Formula; Space group; Theory; S-wave velocity of the polycrystalline material [km s⁻¹]; Debye temperature from elastic constants [K]
RbAuIBr2; P-1; DFT (PBEsol); 0.962; 98.51
Ga4PAs2Sb; Pmm2; MACE-MPA-0 (machine-learned potential); 2.559; 293.0
Ta4Nb2C2N; P1; MACE-MPA-0 (machine-learned potential); 2.835; 393.9
Mg4ZnO5; C2/m; DFT (PBEsol); 5.119; 799.0
ordered Cd0.25Mg0.75Se0.25Te0.25S0.5; Pmm2; DFT (PBEsol); 2.054; 231.4
In2AlGaO6; R3; DFT (PBEsol); 3.583; 538.6
Fe2Cu4PtNi; Amm2; EAM (force field); 2.105; 310.0
Y2InCu; P4/mmm; rVV10; 2.235; 255.9
Bi2AlRuO6; R-3; SevenNet-l3i5 (machine-learned potential); 2.378; 347.0
In4ScAlN6; Cm; MACE-MPA-0 (machine-learned potential); 3.053; 413.8
In2PSb; Pmn21; PET-OMat-S+D3(BJ) (machine-learned potential); 2.193; 234.3
Zn2Sc3GaO8; R-3m; MACE-MPA-0+D3(BJ) (machine-learned potential); 3.905; 573.4
MgZnCd4O6; Cm; SevenNet-l3i5 (machine-learned potential); 2.114; 286.3
ordered In0.5Ga0.5AlO3; R3; SevenNet-l3i5+D3(BJ) (machine-learned potential); 4.161; 643.6
ordered Ga0.5Al0.5Sb0.875As0.125; R3m; PET-MAD-S 1.6 (machine-learned potential); 2.442; 265.2
TiCo5In2N2; I4/mmm; SevenNet-l3i5 (machine-learned potential); 2.563; 377.2
Cd2Bi2O4BrCl; Pm; MACE-MPA-0+D3(BJ) (machine-learned potential); 1.683; 208.3
Cu3BrI2; Imm2; DFT (PBE); 1.606; 180.0
ordered Hf0.25Ti0.75N; Pm-3m; DFT (LDA); 4.978; 770.2
YInAlGaO6; R3; DFT (r2SCAN); 3.822; 575.8
MgSc3Ag4; Im-3m; PET-MAD-S 1.6 (machine-learned potential); 2.182; 269.3
ScGa2Al3N6; Cm; PET-MAD-S 1.6 (machine-learned potential); 4.837; 712.8
Al3InAs4; P-43m; PET-OMAD-S (machine-learned potential); 2.736; 314.3
ScAl2In3N6; Cm; DFT (PBEsol); 3.405; 477.4
ordered Cd0.6Hg0.4S0.2Te0.8; Cm; Stillinger-Weber (force field); 1.690; 177.8
YAl3P3N; Cm; MACE-MPA-0 (machine-learned potential); 2.891; 358.4
Zn3CdHg2S6; P1; PET-OMat-S (machine-learned potential); 2.060; 241.0
Ti7CrCN3; C2; MACE-MPA-0 (machine-learned potential); 4.365; 621.2
ordered Sn0.5Si0.5S0.25Se1.75; P1; PET-MAD-S 1.6 (machine-learned potential); 1.756; 189.6
ordered Na4Sn0.5Ge0.5O3; P1; SevenNet-0 (machine-learned potential); 2.387; 310.7
ordered Al0.5Ga0.5P0.5As0.5; Pm; GFN1-xTB (tight binding); 2.975; 351.0
Nb2WTaMo; Amm2; PET-OMat-S (machine-learned potential); 2.140; 278.2